Calculations on a Si dangling bond plus H, back-bonded to two Si and one O, near the interface of a Hf0.5Zr0.5O2/SiO2 stack on Si(001) (in the silicon layer, 0.5 Å away from interface 4 with SiO2, bottom (001) face) with DFT-r2SCAN (remark: one site in one model; this method missed its lab check) yield a Si-H bond length (charge state 0) of 1.488 Å, a harmonic Si-H stretch wavenumber (charge state 0) of 2179 cm-1, an anharmonic Si-H stretch wavenumber (charge state 0) of 2108 cm-1, a harmonic Si-D stretch wavenumber (charge state 0) of 1568 cm-1 and an anharmonic Si-D stretch wavenumber (charge state 0) of 1531 cm-1.
Calculations on an ordinary Si-Si bond with 2 additional hydrogen atoms close to the interface between SiO2 and Si0.5Ge0.5(001) coherently strained to Si (at a depth of 1.6 Å in the Si0.5Ge0.5 from interface 1) with DFT-r2SCAN (remark: one site in one model; its depth differs with its charge; this method missed its lab check) yield a Si-H bond length (charge state 0) of 1.488 Å, a harmonic Si-H stretch wavenumber (charge state 0) of 2165 cm-1, an anharmonic Si-H stretch wavenumber (charge state 0) of 2088 cm-1, a harmonic Si-D stretch wavenumber (charge state 0) of 1558 cm-1 and an anharmonic Si-D stretch wavenumber (charge state 0) of 1518 cm-1.
Calculations on O vacancy with 2 added H atoms near the amorphous HfO2/amorphous SiO2 interface (within non-crystalline SiO2, 5.5 Å from interface no. 1) with DFT-r2SCAN (remark: one site in one model; this method missed its lab check) yield a Si-H bond length (charge state 0) of 1.452 Å, a harmonic Si-H stretch wavenumber (charge state 0) of 2410 cm-1, an anharmonic Si-H stretch wavenumber (charge state 0) of 2352 cm-1, a harmonic Si-D stretch wavenumber (charge state 0) of 1734 cm-1 and an anharmonic Si-D stretch wavenumber (charge state 0) of 1704 cm-1.
With DFT-r2SCAN, we obtain for substitutional S on the Si sublattice with added H, near the interface of HfO2/SiO2 on Si0.75Ge0.25(001) with the in-plane lattice constant of Si (distance into Si0.75Ge0.25 from interface 1: 2.5 Å (upper (001) face of Si0.75Ge0.25, SiO2 overlayer)) (remark: one site in one model; this method missed its lab check) a Si-H bond length (charge state +1) of 1.473 Å, a harmonic Si-H stretch wavenumber (charge state +1) of 2276 cm-1, an anharmonic Si-H stretch wavenumber (charge state +1) of 2202 cm-1, a harmonic Si-D stretch wavenumber (charge state +1) of 1638 cm-1 and an anharmonic Si-D stretch wavenumber (charge state +1) of 1600 cm-1.